{"compound": "Al3Ti", "space_group": "I4/mmm", "system": "free-standing 0.86 nm diameter [110] nanowire, D022 structure, 20 atoms per repeat, as Al15Ti5, 300 K, current along the wire, by projection on atomic spheres", "method": "r2SCAN meta-GGA", "remark": "magnetic here, unlike the bulk, perhaps spuriously; a lower magnetic state may have been missed", "share of the ballistic conductance (on the undercoordinated atoms) [%]": 80.0}
{"compound": "Pd2Al3", "space_group": "P-3m1, trigonal", "system": "freestanding (0001) thin film (t = 3.1 nm), 30 atomic layers thick, Al surface and Pd subsurface layers 1.02 Å apart on each side before relaxation, [11-20] transport at 300 K, resolved by projection onto atom-centered spheres", "method": "r2SCAN meta-GGA", "share of the ballistic conductance (layer 1 from the top, Al) [%]": 1.3, "share of the ballistic conductance (layer 2 from the top, Pd) [%]": 5.9, "share of the ballistic conductance (layer 3 from the top, Al) [%]": 1.3, "share of the ballistic conductance (layer 4 from the top, Pd) [%]": 6.0, "share of the ballistic conductance (layer 5 from the top, Al) [%]": 1.1, "share of the ballistic conductance (layer 6 from the top, Al) [%]": 1.3}
{"compound": "TaN", "space_group": "Fm-3m", "system": "free-standing 0.74 nm diameter [100] nanowire, 18 atoms per repeat, as Ta9N9, 300 K, current along the wire, by projection on atomic spheres", "method": "r2SCAN meta-GGA", "share of the ballistic conductance (on the undercoordinated atoms) [%]": 88.0}
{"compound": "Rh", "space_group": "Fm-3m, cubic", "system": "freestanding (110) thin film (t = 1.21 nm), slab of 9 atomic layers, ordered F adlayer (9.8 atoms/nm²) on the top surface, 300 K, transport along [1-10], projected onto atomic spheres", "method": "r2SCAN meta-GGA", "remark": "magnetic here, unlike the bulk, perhaps spuriously; functionals differ widely on its moments", "share of the ballistic conductance (layer 6 from the top) [%]": 10.8, "share of the ballistic conductance (layer 7 from the top) [%]": 10.4, "share of the ballistic conductance (layer 8 from the top) [%]": 10.8, "share of the ballistic conductance (layer 9 from the top) [%]": 11.2}
{"compound": "Co", "space_group": "P63/mmc", "system": "free-standing 2.98 nm thick (10-10) film, 28 atomic layers, both faces Co-terminated and cut 0.71 Å above the next layer, 300 K, current along [1-210], by projection on atomic spheres", "method": "DFT (PBEsol)", "remark": "a lower magnetic state may have been missed", "share of the ballistic conductance (layer 13 from the top) [%]": 3.5, "share of the ballistic conductance (layer 14 from the top) [%]": 3.5}
{"compound": "Ni2Si", "space_group": "Pnma", "system": "free-standing 1.23 nm thick (100) film, 30 atomic layers, both faces Ni-terminated and cut 0.63 Å above the next Ni layer, 300 K, current along [010], by projection on atomic spheres", "method": "r2SCAN meta-GGA", "share of the ballistic conductance (layer 13 from the top, Ni) [%]": 3.8, "share of the ballistic conductance (layer 14 from the top, Ni) [%]": 4.1, "share of the ballistic conductance (layer 15 from the top, Si) [%]": 0.5}
{"compound": "Cu2Al3", "space_group": "P-3m1, trigonal", "system": "freestanding nanowire (growth direction [0001], diameter 1.22 nm), 40 atoms/cell, cell formula Al24Cu16, 300 K, I ∥ wire axis, site-projected within atomic spheres", "method": "r2SCAN meta-GGA", "share of the ballistic conductance (on the undercoordinated atoms) [%]": 63.0}